## a-InGaZnO4 (6.9 OH/nm²), Si atom (in Cl5Si2; bonded to 2 Cl and Si, and to O of the surface) of the adsorbed product of the step O-H* + Si2Cl6 → O-Si(SiCl3)Cl2* + HCl (SiCl3 = trichlorosilyl), coverage 0.86 × 10¹⁴ cm⁻²
r²SCAN ΔSCF on r²SCAN+rVV10 geometries results
remark: not checked against measurements; one small patch, and a learned potential made the glass; the surface is metastable, as it has a lower form; the product may have lower forms
Si 2p3/2 core-electron binding energy shift (ΔCEBE) relative to Si bound to 3 Cl and Si in an isolated Si2Cl6 molecule: -1.77 eV
initial-state Si 2p3/2 binding energy shift with respect to Si bound to 3 Cl and another Si in gaseous Si2Cl6: -0.91 eV
core-hole screening contribution to the Si 2p3/2 binding energy shift with respect to Si bound to 3 Cl and another Si in gaseous Si2Cl6: -0.86 eV

## methylated amorphous SiO2 (a model of SiOCH), with 2.8 Si-CH3 and 1.4 OH per nm², reaction O-H* + Ru(tmm)(CO)3 → O-Ru(CO)3(tmm·H)* (Ru(tmm)(CO)3 = tricarbonyl(trimethylenemethane)ruthenium) at a full inhibitor layer of octylphosphonic acid (bound by OctPO3H2 + OH* → PC8H18O3* + H2O; 0.7 per nm²), 1.45 nm² cell, gas at 10 Pa
transition-state theory on ωB97M-V//r²SCAN+rVV10 results
remark: not checked against measurements; one patch of a glass that a learned potential made; the slab may have a lower form; with estimated vibrations
base-10 logarithm of the unimolecular rate constant from the adsorbed state in s⁻¹ at 250 °C: -12.5